Simulation summary

titanium at a coherent Σ3 (111)[1$\bar{1}$0] twin boundary in face-centered cubic aluminum, 1.21 solutes per nm² of boundary by PBEsol (remark: the same calculation in r2SCAN missed its lab check; the solute's site lies off the boundary plane) => segregation energy at the most favorable segregation site, referenced to the lowest-energy bulk Al site (negative means segregation is favorable) -0.03 eV